Simulation summary

Calculations on Ta2NiAl3 (R-3m) with MACE-MPA-0 (machine-learned potential) yield a bulk modulus of 188 GPa. With PET-OMAD-S (machine-learned potential), we obtain for hexagonal WVN$_{2}$ (P-62m, No. 189) a bulk modulus of 347 GPa. With GGA-PBEsol, we obtain for tetragonal AlNi$_{2}$Hf$_{2}$Sb (I-42d, No. 122) a bulk modulus of 141 GPa. With GGA-PBEsol, we obtain for trigonal Sn$_{6}$SiC (P3m1, No. 156) a bulk modulus of 52 GPa. Calculations on PtPd3 (Cmmm) with r²SCAN yield a bulk modulus of 209 GPa. Calculations on trigonal Hg$_{3}$Mg$_{3}$Se$_{4}$Te$_{2}$ (P3m1, No. 156) with GGA-PBEsol yield a bulk modulus of 44 GPa. Calculations on cubic AsBa$_3$Br$_3$ (Pm$\bar{3}$m) with PET-OMat-S (machine-learned potential) yield a bulk modulus of 24 GPa. Calculations on monoclinic Sr$_{2}$AgBr$_{5}$ (C2/c, No. 15) with PET-OMat-S (machine-learned potential) yield a bulk modulus of 26 GPa. Calculations on orthorhombic SnCa$_{3}$Se$_{4}$ (Cmmm, No. 65) with GGA-PBEsol yield a bulk modulus of 53 GPa. Calculations on orthorhombic AgNa$_{2}$F$_{3}$ (Immm, No. 71) with GGA-PBEsol yield a bulk modulus of 55 GPa. With MACE-MPA-0 (machine-learned potential), we obtain for Sr2NbO4 (I4/mmm) a bulk modulus of 118 GPa. With LDA, we obtain for cubic Mo$_{2}$NbTi (Fm-3m, No. 225) a bulk modulus of 219 GPa.